TiZr3Hf2Y2 (space group Fmm2) by DFT-PBE => mean interatomic distance between titanium and its 12 nearest neighbouring atoms 3.236 Å